Q: What does LAK give for FePt2Ni (P4/mmm)?
A: The density of electronic states g(E) within roughly 0.2 eV on either side of the Fermi level is 0.487 states/eV per atom, the Fermi velocity averaged over the Fermi surface is 4.696 10⁵ m/s, the near-EF spin polarization is -53.85 % and the highest spin moment of any atom is 3.519 Bohr magnetons.

Task: estimate the rev-vdW-DF2 result for tetragonal Cd4S5Sn (I4/mmm, tetragonal) (at 0.5 gigapascals).
Answer: density of electronic states g(E) within roughly 0.2 eV on either side of the Fermi level 0.113 states/eV per atom

Task: estimate the PBEsol result for CaCuGa2Si (Imm2).
Answer: density of electronic states g(E) within roughly 0.2 eV on either side of the Fermi level 0.195 states/eV per atom, Voigt–Reuss–Hill shear modulus 45.92 GPa, Young's modulus (Voigt–Reuss–Hill average) 115.5 GPa, Drude plasma energy ħω_p averaged over directions 4.697 eV, direction-averaged ρλ 20.16 10⁻¹⁶ Ω m² and ν (Hill average) 0.258

Task: estimate the HSE06 result for bcc Mo (uniaxial strain ∥ [110]: +1%).
Answer: density of electronic states g(E) within roughly 0.2 eV on either side of the Fermi level 0.444 states/eV per atom and Fermi velocity averaged over the Fermi surface 9.672 10⁵ m/s

Task: estimate the rev-vdW-DF2 result for orthorhombic CoIn2Ir3Zr2 (C222, orthorhombic) (+3% isotropic strain within the (010) plane).
Answer: density of electronic states g(E) within roughly 0.2 eV on either side of the Fermi level 0.465 states/eV per atom, near-EF spin polarization 10.54 % and highest spin moment of any atom 0.796 Bohr magnetons

Q: What does N12 give for tetragonal Co2La2PbSi (P4mm, tetragonal)?
A: The density of electronic states g(E) within roughly 0.2 eV on either side of the Fermi level is 0.730 states/eV per atom, the near-EF spin polarization is 21.17 % and the highest spin moment of any atom is 0.541 Bohr magnetons.

Task: estimate the PBEsol result for CSi3 (P-6m2) (+1.5% biaxial strain in the (0001) plane).
Answer: density of electronic states g(E) within roughly 0.2 eV on either side of the Fermi level 0.184 states/eV per atom, strain energy 2.460 meV atom⁻¹ and average in-plane stress (σxx + σyy)/2 (tensile > 0) 1.938 GPa

Task: estimate the PBEsol result for orthorhombic Cd2CuTi6 (Fmmm, orthorhombic).
Answer: density of electronic states g(E) within roughly 0.2 eV on either side of the Fermi level 0.833 states/eV per atom

Q: What does r2SCAN give for hexagonal AuGa5 (P-62m, hexagonal)?
A: The density of electronic states g(E) within roughly 0.2 eV on either side of the Fermi level is 0.333 states/eV per atom.

Task: estimate the HSE06 result for hexagonal Ga3Ir2Ti3 (P-62m, hexagonal).
Answer: density of electronic states g(E) within roughly 0.2 eV on either side of the Fermi level 0.175 states/eV per atom

Q: What does HISS give for orthorhombic HfNi5 (Cmmm, orthorhombic) (+3% isotropic strain within the (100) plane)?
A: The density of electronic states g(E) within roughly 0.2 eV on either side of the Fermi level is 0.378 states/eV per atom, the strain energy is 16.15 meV atom⁻¹ and the average in-plane stress (σxx + σyy)/2 (tensile > 0) is 6.671 GPa.

Task: estimate the r2SCAN result for tetragonal CoFe2Mn2Ni (P4mm, tetragonal).
Answer: density of electronic states g(E) within roughly 0.2 eV on either side of the Fermi level 0.606 states/eV per atom, near-EF spin polarization -50.87 % and highest spin moment of any atom 3.636 Bohr magnetons

Q: What does LDA give for trigonal AsB4N2P (P3m1, trigonal)?
A: The density of electronic states g(E) within roughly 0.2 eV on either side of the Fermi level is 0.063 states/eV per atom.

Q: What does vdW-DF3-opt2 give for rock-salt HfN (Fm-3m, cubic) (under +3.6% shear between [001] and [110])?
A: The density of electronic states g(E) within roughly 0.2 eV on either side of the Fermi level is 0.301 states/eV per atom, the Fermi velocity averaged over the Fermi surface is 10.80 10⁵ m/s, the strain energy is 5.791 meV atom⁻¹ and the stress in shear is 4.322 GPa.

Task: estimate the HSEsol result for hexagonal Ga2NiPdTi2 (P-6m2, hexagonal) (at 12 gigapascals).
Answer: density of electronic states g(E) within roughly 0.2 eV on either side of the Fermi level 0.424 states/eV per atom

Q: What does vdW-DF3-opt2 give for orthorhombic CuIrNbRu (Pmmm, orthorhombic)?
A: The density of electronic states g(E) within roughly 0.2 eV on either side of the Fermi level is 0.906 states/eV per atom and the Fermi velocity averaged over the Fermi surface is 2.934 10⁵ m/s.